Simulation summary

Q: What does DFT-PBEsol give for the band of the rock of BH2 bonded to two Ge (one mode per cell) at the reacting site after the step BH3(g) + H* → BH2* + H2(g) (at a surface Ge atom next to Ge) on H-covered Si(001)-2×1 (2.4 nm² cell) (remark: the product may have lower forms)?
A: The harm. freq. is 564 1/cm.

Task: estimate the rev-vdW-DF2 result for the band of the rock of CH3 bonded to Si (mixed with the antisymmetric Si-C stretch of CH3 bonded to Si; the 3rd highest in wavenumber of 3 such; 3 modes per cell) at the reacting site after the step O-H* + SiMe3(NMe2) → O-SiMe3* + HNMe2 on dried amorphous SiO2 with strained, exposed Si sites and 1.4 free OH/nm² (A_cell = 1.5 nm²) (remark: such values missed their lab check in r2SCAN+rVV10; one small patch, and a learned potential made the glass; the product may have lower forms).
Answer: harmonic band position averaged over modes with intensities as weights 672 1/cm

Task: estimate the rev-vdW-DF2 result for the band of the symmetric C-H stretch of CH3 bonded to Si (2 modes per cell) at the reacting site after the step N-H* + SiMe3(NMe2) → N-SiMe2(NMe2)* + CH4 on β-Si3N4(0001) with 6.0 NH2 and 6.0 NH per nm² (1.5 nm² cell) (remark: such values missed their lab check in r2SCAN+rVV10; the product may have lower forms).
Answer: harmonic band position averaged over modes with intensities as weights 2925 1/cm